Simulation summary

r2SCAN predicts that AlFe$_{14}$Mn (Cmmm) (+1.5% axial strain along [001] at fixed cross-section) has a calculated band-gap energy of 0.00 eV.
r2SCAN gives N$_{3}$Sr$_{3}$Ta (Cmcm) an effective mass of electrons of 0.78 m0.
HSE06 gives AlBaCa$_{2}$ (Cmcm) a formation energy from the elements of -0.11 eV/atom.
PBEsol+DMFT predicts that CoMn (P-3m1) has a max. long-lived d moment (PM state) of 2.838 Bohr magnetons and a largest instantaneous d-shell magnetic moment of 3.194 Bohr magnetons.
optB88-vdW predicts that CuPPtTe$_{2}$ (Cmc2$_{1}$) has a formation energy from the elements of -0.10 eV/atom.
optB88-vdW gives TiZr3S4Se4 (P3m1) (remark: doubtful: it includes the strain energy of another functional's geometry) a formation energy from the elements of -1.41 eV/atom.
r2SCAN predicts that MgHg3S4 (R3m) has a unit-cell edge length a of 4.153 Å, a c-axis length of 40.53 Å, a crystal density of 6.206 g/cm^3, a mean distance to the closest neighbouring atom of 2.524 Å, a shortest bond length from S to its first coordination sphere of 2.447 Å and a maximum distance from S to its first-shell neighbors of 2.574 Å.
PBEsol gives BaCa2Ag2Ga2 (R-3m) a volume per atom of 27.4 Å³/atom.